{"compound": "Cl1 Cu1", "system": "(110) thin film, thickness ≈ 9 Å", "method": "WC", "electron affinity [eV]": 4.07}
{"compound": "orthorhombic Ru2 Si1", "space_group": "Pnma", "system": "(001)-oriented surface, 14.8 Å thin film", "method": "DFT-PBE", "remark": "doubtful: it includes the strain energy of another functional's geometry", "surface energy [J/m²]": 2.45}
{"compound": "monoclinic Al2 Cu3", "space_group": "C2/m", "system": "(001)-oriented surface, 4.3 Å thin film", "method": "DFT-PBE", "work function [eV]": 4.42}
{"compound": "La2Mg17", "space_group": "R-3m", "system": "Lu substituting for La, 1 in 4", "method": "DFT (r2SCAN)", "lattice constant a [Å]": 10.28, "lattice constant c [Å]": 15.23, "mean distance from the doped site to its 19 nearest neighbours [Å]": 3.746, "change in volume per atom [%]": -1.141}
{"compound": "monoclinic As3 Br3 Ca2 Si2", "space_group": "Cm", "system": "(010)-oriented surface, 4.1 Å thin film", "method": "DFT-PBEsol", "ionization potential [eV]": 5.03}
{"compound": "monoclinic Al1 Ga1 N2", "space_group": "Cm", "method": "PET-OMAD-S (machine-learned potential)", "shear modulus (Hill average) [GPa]": 106.8, "Young's modulus (Hill average) [GPa]": 269.7, "Poisson's ratio (Hill average)": 0.263, "Vickers hardness (empirical estimate) [GPa]": 16.13, "longitudinal speed of sound in a polycrystal [km/s]": 8.367, "transverse speed of sound in a polycrystal [km/s]": 4.747}
{"compound": "tetragonal As4 Cd2 Ge1 Si1", "space_group": "I-4", "method": "DFT (r2SCAN)", "transverse speed of sound in a polycrystal [km/s]": 2.497, "elastic Debye temperature [K]": 284.8}
{"compound": "orthorhombic Li1 N1 O2", "space_group": "Imm2", "system": "(100)-oriented surface, 9.9 Å thin film", "method": "DFT-PBE", "mean distance to the nearest neighbour [Å]": 1.447, "distance between the film's outermost nuclei [Å]": 9.427, "shortest distance between two atoms [Å]": 1.271}
{"compound": "rhombohedral Mo3 Ta3 W1", "space_group": "R3m", "method": "DFT-PBEsol", "density of states within about 0.4 eV of the Fermi level [states/eV per atom]": 0.524}
{"compound": "monoclinic S1 Sb4 Se1 Te4", "space_group": "Cm", "system": "freestanding sheet, thickness 1 layer", "method": "PBE+D3(BJ)", "cleavage energy [J/m²]": 0.46}
{"compound": "cubic Ge3 N4", "space_group": "I-43d", "system": "neutral Cu interstitial defect, 28-site supercell, μ_Ge at the Ge-rich limit", "method": "PBEsol+D3", "remark": "doubtful: it includes the strain energy of another functional's geometry", "defect formation energy [eV]": 4.97}
{"compound": "Cu2 Ge2 Th1", "system": "(100) thin film, slab thickness of about 8 Å, surface indexed in the ordered cell", "method": "rev-vdW-DF2", "work function [eV]": 4.26}